Crystal, Symmetry, Case, Theory, Remark, Result, experimental value
MoO8RuTiW, "Pm, no. 6", -, GGA-PBEsol, -, ⟨d⟩ from the Ru site to its 6 NNs 2.011 Å, -
CdCuS2, "P-4m2, no. 115", at p = 2 GPa, r2SCAN+D3(BJ), -, DOS near E_F (about ±0.2 eV) 0.764 states/eV per atom; avg. Fermi velocity v_F 3.040 10⁵ m/s, -
CdGeMgO6Si, "R3, no. 146", under biaxial strain of -1.5% in the (0001) plane, r²SCAN, -, V/N 10 Å³ per atom, -
Al3InO8Zn2, "R-3m, no. 166", -, MACE-MPA-0 (machine-learned potential), -, bulk modulus 171 GPa, -
h-BN, P63/mmc, +3% uniaxial strain along [1-100], HSE, -, calculated bandgap 4.7 eV, "unstrained BN (hexagonal, P63/mmc): band gap 5.8 eV (298 K)"
2H-Ag, -, under biaxial strain of +0.75% in the (11-20) plane, SCC-DFTB (tight binding), -, DOS near E_F (about ±0.2 eV) 0.354 states/eV per atom; avg. Fermi velocity v_F 11.18 10⁵ m/s; energy difference ΔE with respect to the unstrained lattice 0.796 meV per atom; mean in-plane stress (negative in compression) 0.647 GPa, -
C2In2Ti3Zr3, "Pmmm, no. 47", -, SevenNet-l3i5 (machine-learned potential), -, V/N 17 Å³ per atom, -
As3Cl3Cs4, "Cm, no. 8", under biaxial strain of -2% in the (001) plane, HSE06@PBE, -, calculated minimum direct energy gap 1.034 eV, -
AgInTe2, "R3m, no. 160", under biaxial strain of -0.8% in the (11-20) plane, GGA-PBE, -, DOS near E_F (about ±0.2 eV) 0.194 states/eV per atom; avg. Fermi velocity v_F 3.262 10⁵ m/s; energy difference ΔE with respect to the unstrained lattice 0.697 meV per atom; mean in-plane stress (negative in compression) -0.371 GPa, -
MgTe3Zn2, "P3m1, no. 156", -, GGA-PBE, -, density 4.784 g/cc; mean nearest-neighbour (NN) spacing 2.697 Å; lattice constant a 4.438 Å; unit-cell edge length c 10.94 Å; ⟨d⟩ from the Te site to its 4 NNs 2.725 Å, -
O6SnSrZr2, "Pmm2, no. 25", -, HSE06@PBE, -, calculated minimum direct energy gap 4.252 eV, -
CoPd3Ni2, Fd-3m, -, GGA-PBE, -, largest single-site spin moment (m_max) 1.920 μ_B, -
C15 CaPd2, -, -, GGA-PBEsol, -, V/N 18 Å³ per atom, -
Ga2N3Y, "P21/m, no. 11", -, GGA-PBEsol, doubtful, average electronic part of the relative permittivity 7.452; mean long-wavelength refractive index 2.730, -
Al2LaO6Y, "I-42m, no. 121", at p = 1.5 GPa, r²SCAN, doubtful, reciprocal of the direction-averaged inverse hole effective mass 1.122 m₀, -
brucite-type H2NiO2, -, under biaxial strain of +0.75% in the (0001) plane, rev-vdW-DF2, -, total magnetic moment per atom 0.4 μ_B/atom, -
SbY, "P63/mmc, no. 194", -, r²SCAN, -, DOS near E_F (about ±0.2 eV) 0.137 states/eV per atom; polycrystalline shear modulus in the Voigt-Reuss-Hill approximation 39.76 GPa; modulus of elasticity (Hill average) 98.48 GPa; energy relative to the rock-salt phase 75.52 meV per atom; polycrystalline Poisson's ratio ν (Hill average) 0.238; longitudinal acoustic velocity (polycrystalline average) 4.516 km/s, -
Cd2HgMgTe4, "Pm, no. 6", -, GGA-PBEsol, -, lattice constant a 6.464 Å; unit cell dimension b 4.598 Å; unit-cell edge length c 9.179 Å; density 5.845 g/cc; mean nearest-neighbour (NN) spacing 2.800 Å; conventional unit-cell parameter β 90.00 °, -
β-quartz GeO2, P6222, -, LDA, -, lattice constant a 5.351 Å; unit-cell edge length c 5.910 Å; density 3.556 g/cc; mean nearest-neighbour (NN) spacing 1.739 Å; minimum distance from O to its nearest neighbors 1.739 Å; distance from oxygen to the furthest atom in its first coordination sphere 1.739 Å, "GeO2 (α, tetragonal, P42/mnm): density 6.239 g/cm³ (293 K)"
LaIr3GeSi, P-6m2, -, GGA-PBEsol, -, density 13.28 g/cc; mean nearest-neighbour (NN) spacing 2.595 Å, -
BaHf2O6Pb, "Pmm2, no. 25", -, r²SCAN, -, lattice constant a 4.149 Å; unit cell dimension b 8.289 Å; unit-cell edge length c 4.161 Å; density 9.255 g/cc; mean nearest-neighbour (NN) spacing 2.185 Å, -
In4S2SeTe, "Pm, no. 6", -, GGA-PBEsol, -, frequency of the lowest Γ-point optical mode (negative values denote imaginary frequencies) 34.38 cm⁻¹, -
Pb2CuTeO6, I4/m, +2% biaxial strain in the (001) plane, GGA-PBEsol, -, total magnetic moment per atom 0.1 μ_B/atom, -
AgAl3CoNi, "P3m1, no. 156", -, PET-OMat-S (machine-learned potential), -, E_form -0.3 eV per atom, -